Calculated properties

Task: estimate the r2SCAN meta-GGA result for the ScNi4Ge2(110) surface [P42/mnm] (spin-paired calculation).
Answer: surface energy γ 1.76 J m⁻²